Crystal; Symmetry; System; Method; Result
Mn2In2Ge; P-3m1; -; r2SCAN meta-GGA; magnetization M 0.00 μB/atom
Ca3GaAs3; Pnma; -; Boltzmann equation in r²SCAN; "fractional contribution of intermode tunnelling to κ_ph at room temperature from the phonon Boltzmann equation in r2SCAN 12.35 %; ratio of maximum to minimum directional lattice thermal conductivity at room temperature from the Boltzmann transport equation with the r2SCAN functional 2.38; r2SCAN BTE phonon thermal conductivity κ_ph in the direction of poorest heat conduction at room temperature 1.29 W/m-K; mean phonon Γ/ω (r2SCAN, 300 K) 1.5 %; κ_l,avg (300 K, phonon BTE, r2SCAN) 1.95 W/m-K"
ZnInGeAs3; Cm; -; r2SCAN meta-GGA; magnetization M 0.00 μB/atom
Y4C2F; R-3m; temperature: 300; HSE06+D3; "fraction of the scattering of heat-carrying phonons arising from four-phonon (4ph) processes in an HSE06 Boltzmann transport calculation at room temperature 15.9 %; thermal-conductivity-weighted median phonon mean free path at room temperature from HSE06 BTE calculations 12.8 nm"
ThFe2Ge2; I4/mmm; -; r2SCAN meta-GGA; "density 9.21 g cm⁻³; ΔE vs. competing phases -7 meV atom⁻¹; E_coh per atom 5.03 eV per atom; Fermi-level density of states 0.35 per eV per atom"
Ti8Al4C3O; P-3m1; -; HSE06 hybrid DFT; theoretical bandgap 0.00 eV
LaIr2Al2; P4/nmm; (112) facet; r2SCAN meta-GGA; WF 3.93 eV
InGaTe; P3m1; -; r²SCAN+rVV10; volume 26.8 Å3/atom
CsCu5Se3; Pmma; -; r2SCAN meta-GGA; "shear modulus G 13 GPa; elastic modulus (E) 34 GPa"
Nb3S2; I4/mmm; -; anisotropic Eliashberg theory in r²SCAN; T_c (anisotropic Eliashberg, r2SCAN, any SOC correction included) 2.4 K
olivine-type MgCoSiO4; -; -; r²SCAN+U; volume 10.5 Å3/atom
ε-Ag2V4O11; -; -; strained cells' stresses (r²SCAN); longitudinal elastic modulus (AMSET input) 136 GPa
MnPt7; P4/mmm; -; r2SCAN meta-GGA; "highest magnetic moment on any atom 4.05 μB; magnetisation μ_0M 0.00 T; magnitude of the spin polarization at the Fermi level 0.00 %; magnetic energy difference ΔE = E_other − E_FM (lowest-energy other order) -14 meV per magnetic atom"
BaAgBiSe3; Cmcm; -; HSE06 hybrid DFT; theoretical bandgap 1.84 eV
Cs2SnTe2Se; C2/m; -; r²SCAN+rVV10; formation energy from the elements -0.96 eV per atom
Ga4SiSb2Te; I-42m; -; derived from AMSET without the carriers' screening of phonons (r²SCAN's bands fitted to HSE06's, with spin-orbit coupling), and from the phonons' Boltzmann equation (r²SCAN+rVV10); dimensionless figure of merit at 600 K, optimized over hole concentration, with the phonon thermal conductivity scaled from 300 K 0.287
Zr2AsS; R3m; -; r2SCAN meta-GGA; "density 6.24 g cm⁻³; ΔE vs. competing phases 161 meV atom⁻¹; E_coh per atom 5.74 eV per atom; Fermi-level density of states 0.61 per eV per atom"
SrZn2Sb2; P-3m1; -; r²SCAN+rVV10, Reuss's bound at 300 K; r2SCAN-calculated K_Reuss at room temperature 47.5 GPa
LuMoO4; C2/c; -; r²SCANh; "highest magnetic moment on any atom 0.47 μB; magnetisation μ_0M 0.00 T; magnetic energy difference ΔE = E_other − E_FM (lowest-energy other order) -4 meV per magnetic atom"
Co7NiSi16; Fm-3m; -; r2SCAN meta-GGA; "shear modulus G 82 GPa; elastic modulus (E) 217 GPa"
SrBiMnFeO6; R3; -; r²SCAN+U; "thermal-conductivity-weighted median phonon mean free path Λ_50 at room temperature (Boltzmann transport, r2SCAN with Hubbard U) 56.0 nm; r2SCAN+U BTE 4ph share of heat-carrying phonon scattering at room temperature 10.7 %"
MnGa4; Im-3m; -; r2SCAN meta-GGA; "density 6.39 g cm⁻³; ΔE vs. competing phases -37 meV atom⁻¹; E_coh per atom 3.05 eV per atom; Fermi-level density of states 0.22 per eV per atom"
Y3RuGe2; Pnma; -; DFT (PBEsol); "density 6.38 g cm⁻³; ΔE vs. competing phases 36 meV atom⁻¹; Fermi-level density of states 0.68 per eV per atom"
AgZn2InTe4; I-42m; -; Slack's formula on r²SCAN+rVV10's elastic constants; κ_L (Slack, 300 K) 1.4 W/m-K